Simulation summary

| compound | symmetry | case | functional | remark | result |
|---|---|---|---|---|---|
| Cl-terminated Si(100)-(2×1), one Cl per surface dimer atom | - | reaction GeH4 → GeH3* + H* (opening one of the surface's Si-Si bonds), slab cell with a surface area of 1.18 nm² | r2SCAN+rVV10 | not checked against measurements | ΔE, separated reactants → adsorbed products 0.41 eV |
| amorphous form of InGaZnO4 | - | O atom (bonded to 2 In and 2 Ga; 3.98 Å from the defect) at interstitial H (charge -1; as H on metal; nearest metals Ga at 1.8 Å, In at 2.0 Å, Ga at 2.9 Å, In at 2.9 Å and In at 3.0 Å) | DFT-r2SCAN | not checked against measurements; a learned potential made the glass; usually not the lowest form at this charge; without the cell's charged background, about 0.2 eV higher per unit of positive charge; with the core hole its sign may differ | O 1s BE shift (initial state only) vs. mean O BE of the defect-free film -0.31 eV; O 1s binding energy shift without final-state effects, relative to the same atom in the absence of the defect -0.53 eV |
| the reaction Rh(s) + Al(CH3)3(g) → RhAl(s) + 3/4 C(s) + 9/4 CH4(g) | - | - | rev-vdW-DF2 | this method missed its lab check, putting depositions too far uphill | ΔE_elec of reaction -3.41 eV; ΔG at 200 °C with each gas at 1 bar -3.72 eV; ΔG at 300 °C with each gas at 1 bar -3.79 eV; ΔG at 400 °C with each gas at 1 bar -3.85 eV |
| orthorhombic CaAuAl intermetallic | Pnma | relaxed using the r2SCAN functional, b the shortest axis and c the longest | DFT-r2SCAN | - | specific Sharvin conductance, (001) plane 0.358 ×10¹⁵ S/m²; specific Sharvin conductance, (100) plane 0.310 ×10¹⁵ S/m²; specific Sharvin conductance, (010) plane 0.406 ×10¹⁵ S/m²; specific Sharvin conductance, (110) plane 0.390 ×10¹⁵ S/m²; specific Sharvin conductance, (101) plane 0.348 ×10¹⁵ S/m²; specific Sharvin conductance, (011) plane 0.414 ×10¹⁵ S/m² |
| amorphous ternary oxide containing indium and zinc in a mole ratio of 1 to 2 | - | Zn atom (bonded to 4 O; 3.51 Å from the defect) at an O vacancy holding two H (charge 0; as two H on metals; the missing O was bonded to 4 In; nearest metals In at 2.3 Å, In at 2.6 Å, In at 2.6 Å, In at 2.8 Å and Zn at 3.0 Å) | DFT-r2SCAN | not checked against measurements; a learned potential made the glass; with the core hole its sign may differ | Zn 1s BE shift (initial state only) vs. mean Zn BE of the defect-free film -0.05 eV; Zn 1s binding energy shift without final-state effects, relative to the same atom in the absence of the defect -0.05 eV |
| interstitial O in a non-crystalline In-Ga-Zn mixed oxide (In:Ga:Zn = 1:4:1 by moles of metal) | - | at a site where it rests at charge 0 as a peroxide ion, with O bonded to Ga at 2.06 Å, In at 2.26 Å, Zn at 2.29 Å, and O bonded to Ga at 1.97 Å, In at 2.17 Å | HISS | a learned potential made the glass; not checked against measurements, and a related check on crystals missed; one site in one model | Ec − ε(0/2−) 1.61 eV; ε(0/2−) − Ev 2.57 eV |
| orthorhombic zirconium ruthenium phosphide ZrRuP | Pnma | relaxed using the r2SCAN functional, b the shortest axis and c the longest | r2SCAN + Boltzmann transport with a constant relaxation time | this method missed its lab check on Hall coefficients for a constant mean free path | ordinary Hall coefficient R0 at 295 K in a weak field parallel to a (negative for electron-like carriers) -0.876 ×10⁻¹⁰ m³/C; low-field ordinary Hall constant at 295 K for a field applied along the b direction (positive if hole-like) 0.267 ×10⁻¹⁰ m³/C; ordinary weak-field Hall coefficient at 295 K with the field along the c axis (negative for electron-like carriers) -0.500 ×10⁻¹⁰ m³/C; low-field ordinary Hall constant at 295 K, averaged over field directions (positive if hole-like) -0.369 ×10⁻¹⁰ m³/C |
| gaseous Pt(CH2)(CH3)(cod) | - | cod: 1,5-cyclooctadiene | ωB97M-V//ωB97X-D3(BJ) | - | spin multiplicity M of the ground electronic state 2 |
| reaction Me-amd* → CH3NC(CH2)NCH3* + H* on Si-terminated CoSi2(111) | - | Me-amd: N,N'-dimethylacetamidinate | harmonic transition-state theory on optB88-vdW//rev-vdW-DF2 | the same calculation in rev-vdW-DF2 missed its lab check on barriers | log10 k_fwd (s⁻¹) at 200 °C 3.8; log10 k_fwd (s⁻¹) at 300 °C 5.3; log10 k_fwd (s⁻¹) at 400 °C 6.3; log10(k_rev/s⁻¹) at 300 °C, per site at unit coverages 7.2 |
| adsorbed HI + adsorbed Cl → adsorbed HCl + adsorbed I over Mo(110) | - | - | optB88-vdW//rev-vdW-DF2 | the same calculation in rev-vdW-DF2 missed its lab check | ETS − EIS, with the reactants adsorbed separately as the initial state 0.22 eV |
| amorphous Ta2O5 with 4.7 OH per nm² | - | reaction O-[C5H13O2Si]* + MoO2Cl2 → O-MoO2Cl* + [C5H13O2Si]Cl at a full inhibitor layer of trimethoxy(propyl)silane (bound by Si(nPr)(OMe)3 + H* → SiC5H13O2* + CH4O; 1.6 per nm²), less one molecule per cell,, 1.27 nm² cell | ωB97M-V//r2SCAN+rVV10 | not checked against measurements; an unconfirmed saddle; one patch of a glass that a learned potential made; the slab has a lower form | ΔETS (vs. separated reactants) 0.72 eV; activation barrier relative to the adsorbed state 1.92 eV |
| the gas-phase dissociation GaMe(AsH3) → GaMe + AsH3 | - | - | r2SCAN-D4//ωB97X-D3(BJ) | not checked against measurements | bond dissociation energy at 0 K 0.11 eV |
| methylated amorphous SiO2 (a model of SiOCH), with 2.8 Si-CH3 and 1.4 OH per nm² | - | tricarbonyl(trimethylenemethane)ruthenium adsorbed on a full inhibitor layer of (dimethylamino)dimethyl(3,3,3-trifluoropropyl)silane (bound by SiMe2(C2H4CF3)(NMe2) + H* → SiC5H10F3* + C2H7N; 0.7 per nm²), 1.45 nm² cell, gas at 10 Pa | transition-state theory on optB88-vdW//r2SCAN+rVV10 | not checked against measurements; one patch of a glass that a learned potential made; the slab may have a lower form; with estimated vibrations | log10 of the equilibrium fractional coverage by the intact molecule at 250 °C, ignoring reactions -7.0 |
| TiO2 (rutile) | - | (100) film strained 50% of the way to the lattice of RhO2, space group Pnnm, the ideal rutile cell's axes | DFT (LDA) | not checked against measurements | a 4.531 angstrom; unit-cell dimension b 4.490 angstrom; unit-cell dimension c 2.990 angstrom; cell volume divided by the number of formula units 30.42 Å³ |
| N on the Se sublattice in 2D Janus WSSe (2H, free-standing monolayer) | - | - | r2SCAN+rVV10 | not checked against measurements | E_form (neutral, N2(g) and Se(s) reservoirs) 0.99 eV |
| CFO(a) → CO(a) + F(a) on the Rh(111) facet | - | - | harmonic transition-state theory on optB88-vdW//rev-vdW-DF2 | the same calculation in rev-vdW-DF2 missed its lab check on barriers; the saddle is mainly another motion than the bond's breaking | log10 k_fwd (s⁻¹) at 200 °C 10.9; log10 k_fwd (s⁻¹) at 300 °C 11.3; log10 k_fwd (s⁻¹) at 400 °C 11.6; log10(k_rev/s⁻¹) at 300 °C, per site at unit coverages 3.4 |
| cubic Al3Sc intermetallic | Pm-3m | L1_2 phase, under uniaxial tensile stress along [100] | DFT-r2SCAN | past the first instability in r2SCAN | shortest interatomic distance d(Al–Al) at the highest stress for pairs that were neighbours before straining 2.79 angstrom; max. Al-Al interatomic distance at max. stress (zero-strain neighbor list) 3.31 angstrom; min. Al-Sc distance at max. stress (neighbors defined at zero strain) 2.79 angstrom; largest separation of initially neighbouring aluminum and scandium atoms at the highest stress reached 3.31 angstrom |
| gas-phase reaction Bi(NiPr2)3 → BiH(NiPr2)2 + iPrN=CMe2 | - | - | transition-state theory on ωB97M(2)//PBE0-D3(BJ) | not checked against measurements | log10(k∞/s⁻¹) at 200 °C -6.8; log10(k∞/s⁻¹) at 300 °C -3.3; log10(k∞/s⁻¹) at 400 °C -0.8 |
| clean (100) surface of TiN | - | N atom (bonded to 2 H and C, and to Ti of the surface) of intact adsorbed BuNH2, areal coverage of 0.86 per square nanometer | RPBE ΔSCF on r2SCAN+rVV10 geometries | not checked against measurements; the hole is probably overscreened in this small cell | core-level N 1s binding-energy shift (relative to N bonded to 2 H and C in gaseous BuNH2, after adding the adsorbate-free surface's work function) -1.37 eV |
| nitrogen–cesium neutral-atom pair in isolation | - | lowest-energy electronic state found | scalar-relativistic r2SCAN | - | ε_HOMO(R = 1.1 Å) -5.53 eV; ε_HOMO(R = 1.2 Å) -5.40 eV; ε_HOMO(R = 1.3 Å) -5.24 eV; ε_HOMO(R = 1.4 Å) -5.04 eV; ε_HOMO(R = 1.5 Å) -4.84 eV; ε_HOMO(R = 1.6 Å) -4.63 eV |
| gaseous Co(acac)(CO)2 | - | acac: acetylacetonato | ωB97M(2)//PBE0-D3(BJ) | a ground state's spin is unsure | ΔES–T (E_singlet − E_triplet) -108.4 kJ mol⁻¹ |
| wurtzite Al0.67Sc0.33N with Ga on 16.7% of the cation sites | - | stress-free, one quasi-random Al24Sc16Ga8N48 cell, uniform polarization reversal through the layered hexagonal structure | DFT (LDA) | the same calculation in r2SCAN+rVV10 missed its lab check; real films switch at far lower fields | ideal coercive field from the steepest point of the switching energy profile, forward 11.5 MV/cm; intrinsic coercive field from the maximum slope of the switching path, backward 11.6 MV/cm |
| Al-doped polar orthorhombic ZrO2 (Pca2₁) with Al on 18.8% of cation sites and charge-compensating vacancies on 4.69% of O sites | - | zero stress, single Zr26Al6O61 SQS, single domain, axis 1 ∥ long axis, axis 3 ∥ P (fluorite reference) | DFT-PBEsol | not checked against measurements; the polar phase is strongly distorted | d31 3.5 pm/V; d32 -4.8 pm/V; d15 2.9 pm/V; d24 20.4 pm/V |
| GeH4 on fluorinated alpha-Al2O3(0001) with 15.3 bridge-bonded F per nm² | - | associative (non-dissociative) adsorption at 0.73 nm⁻² | r2SCAN+rVV10 | not checked against measurements | adsorption energy E_ads (negative = exothermic) -0.16 eV |